{"compound": "rutile SnO2", "space_group": "No. 136", "method": "PBEsol+U", "computed band gap [eV]": 0.95, "lab value": "band gap = 3.5 eV (approximate)"}
{"compound": "Ca2SrMgSi2", "space_group": "P21/c", "system": "2 + 2 superlattice", "method": "optB88-vdW", "remark": "doubtful: the gap is so narrow that the bands may be crossed or inverted", "computed band gap [eV]": 0.13}
{"compound": "SrH2", "space_group": "Fm-3m", "method": "PBEsol", "computed band gap [eV]": 0.53}
{"compound": "Ga4SbAs3", "space_group": "No. 156", "method": "B3PW91", "computed band gap [eV]": 0.46, "lab value": "GaAs0.75Sb0.25 (alloy, F-43m): band gap = 1.08 eV (film, 300 K, photoemission)"}
{"compound": "intermetallic Co2PdPtNi2", "space_group": "No. 156", "system": "superlattice with a 1 + 1 repeat", "method": "PW91", "computed band gap [eV]": 0.00}
{"compound": "LaY2AlO6", "space_group": "R3", "method": "HSE06@PBE", "computed band gap [eV]": 5.78}
{"compound": "indium sulfide InS", "system": "2D sheet, bilayer, one layer rotated by 180°, S at the hollow site", "method": "r2SCAN", "computed band gap [eV]": 1.73}
{"compound": "molybdenum selenide MoSe2", "system": "2D sheet, bilayer, 0° twist, Se atop Se", "method": "GLLB-SC", "computed band gap [eV]": 2.04}